Calculated properties

Q: What does harmonic transition-state theory on r²SCAN+rVV10//rev-vdW-DF2 give for Ru(dmbd)(CO)3* → Ru(CO)3* + dmbd* on Ru(10-15) + 5.9 CO/nm² (1.69 nm² cell, dmbd: 2,3-dimethylbutadiene) (remark: the same calculation in rev-vdW-DF2 missed its lab check on clean surfaces' barriers; any barrier to entering the layer is left out; no saddle was found on the path; may be too fast, as any rise to the separated fragments isn't counted)?
A: The log10 of the reactive sticking coefficient at 300 °C, neglecting site blocking by the layer is 0.0.

Q: What does harmonic transition-state theory on r²SCAN+rVV10//rev-vdW-DF2 give for the dissociation of adsorbed (CH3)3CNH2 into adsorbed CH3C(CH2)(CH3)NH2 and H on CH2CHCH2-precovered Ir(111) (2.9 CH2CHCH2 per nm²) (A = 1.03 nm²) (remark: the same calculation in rev-vdW-DF2 missed its lab check on clean surfaces' barriers; any barrier to entering the layer is left out; may be too fast, as any rise to the separated fragments isn't counted)?
A: The log10 of the reactive sticking coefficient at 300 °C, neglecting site blocking by the layer is -0.1.

Task: estimate the harmonic transition-state theory on rev-vdW-DF2 result for the reaction N2H4* → NH2NH* + H* on Mo(110) precovered with 5.3 Cl per nm² (1.12 nm² cell) (remark: this method missed its lab check on clean surfaces' barriers; the layer rearranges into a higher form than its reference, and a lower one may exist; any barrier to entering the layer is left out).
Answer: log10 of the reactive sticking coefficient at 300 °C, neglecting site blocking by the layer 0.0

Task: estimate the harmonic transition-state theory on RPBE//rev-vdW-DF2 result for the reaction H2O2* → 2 OH* on Rh(111) precovered with 3.0 CH2CHCH2 per nm² (1.01 nm² cell) (remark: any barrier to entering the layer is left out).
Answer: log10 of the reactive sticking coefficient at 300 °C, neglecting site blocking by the layer -5.3

Task: estimate the harmonic transition-state theory on optB88-vdW//rev-vdW-DF2 result for the reaction Ni(tmeda)Cl2* → Ni(CH3N(CH2)CH2CH2N(CH3)CH3)Cl2* + H* on Al/Ni-terminated NiAl(110) precovered with 11.0 H per nm² (1.64 nm² cell, tmeda: tetramethylethylenediamine) (remark: the same calculation in rev-vdW-DF2 missed its lab check on clean surfaces' barriers; any barrier to entering the layer is left out; may be too fast, as any rise to the separated fragments isn't counted).
Answer: log10 of the reactive sticking coefficient at 300 °C, neglecting site blocking by the layer -1.1